{"formula": "H transfer to the surface (SiH3Cl* → SiH2Cl* + H*) on the Si-terminated (112) slab of tetragonal WSi2 with a preadsorbed Br layer of 6.4 atoms nm⁻²", "case": "lateral cell area: 1.24 nm²", "xc": "optB88-vdW//rev-vdW-DF2", "remark": "the same calculation in rev-vdW-DF2 missed its lab check on clean surfaces' barriers; the layer has a lower arrangement that the search missed; the surface itself rearranges; the layer rearranges into a higher form than its reference, and a lower one may exist", "transition-state energy referenced to the vapor-phase reactant [eV]": 0.89}
{"formula": "the reaction RhCl(CO)2* → RhCl(CO)* + CO* on Rh(111) precovered with 6.0 CH3 per nm²", "case": "1.01 nm² cell", "xc": "rev-vdW-DF2", "remark": "this method missed its lab check on clean surfaces' barriers; the barrier may be too high, as the path starts above the reactants' lowest state; the layer rearranges into a higher form than its reference, and a lower one may exist; the search may have missed a lower arrangement of the layer; any barrier to entering the layer is left out", "transition-state energy referenced to the vapor-phase reactant [eV]": -2.75}
{"formula": "decomposition of surface-bound MoO2I2 to surface-bound MoO2I and I on Mo(321) with 10.8 coadsorbed O atoms per nm²", "case": "lateral cell area: 1.11 nm²", "xc": "optB88-vdW//rev-vdW-DF2", "remark": "the same calculation in rev-vdW-DF2 missed its lab check on clean surfaces' barriers; the layer rearranges into a higher form than its reference, and a lower one may exist", "transition-state energy referenced to the vapor-phase reactant [eV]": -3.11, "change in apparent activation energy relative to the clean surface, both measured from the gas phase [eV]": 3.59}
{"formula": "BHF2* → BHF* + F* on Ir(100)", "xc": "RPBE//rev-vdW-DF2", "remark": "the path may rise further; only an estimate, as no saddle converged; a reactant or product has no intact minimum; further bonds break past the saddle", "transition-state energy referenced to the vapor-phase reactant [eV]": 0.10}
{"formula": "dissociation of adsorbed NH3 into adsorbed NH2 and H on CO-precovered Ru(0001) (9.8 CO per nm²)", "case": "lateral cell area: 1.02 nm²", "xc": "rev-vdW-DF2", "remark": "this method missed its lab check on clean surfaces' barriers; any barrier to entering the layer is left out", "transition-state energy referenced to the vapor-phase reactant [eV]": -0.02}
{"formula": "reaction Al(C2H5)3* → Al(C2H5)2* + C2H5* on Al/Ni-terminated NiAl(110) precovered with 3.0 (EtCp) per nm²", "case": "lateral cell area: 1.64 nm²", "xc": "r2SCAN+rVV10//rev-vdW-DF2", "remark": "the same calculation in rev-vdW-DF2 missed its lab check on clean surfaces' barriers", "transition-state energy referenced to the vapor-phase reactant [eV]": 0.59}
{"formula": "the reaction Ti(CH3)2Cp2* → Ti(CH3)Cp2* + CH3* on Si-terminated C54-TiSi2(111) precovered with 17.6 Ti per nm²", "case": "1.82 nm² cell", "xc": "RPBE//rev-vdW-DF2", "remark": "the program warned about an electronic state; a lower path, on which other bonds change too, may exist; only an estimate, as no saddle converged", "transition-state energy referenced to the vapor-phase reactant [eV]": -0.39}
{"formula": "the reaction SiCl4* → SiCl3* + Cl* on Co/Si-terminated CoSi(100) precovered with 3.4 CO per nm²", "case": "1.17 nm² cell", "xc": "rev-vdW-DF2", "remark": "this method missed its lab check on clean surfaces' barriers; any barrier to entering the layer is left out; DFT didn't follow the whole path", "transition-state energy referenced to the vapor-phase reactant [eV]": -0.35}
{"formula": "NbCl5(ads) → NbCl4(ads) + Cl(ads) on Si-terminated NbSi2(10-12), N(CH3)2-precovered at 3.3 nm⁻²", "case": "lateral cell area: 1.53 nm²", "xc": "optB88-vdW//rev-vdW-DF2", "remark": "the same calculation in rev-vdW-DF2 missed its lab check on clean surfaces' barriers; the saddle has no imaginary mode on a rigid slab; the surface itself rearranges; the layer rearranges into a higher form than its reference, and a lower one may exist; the search may have missed a lower arrangement of the layer", "transition-state energy referenced to the vapor-phase reactant [eV]": -1.39, "change in apparent activation energy relative to the clean surface, both measured from the gas phase [eV]": 0.80}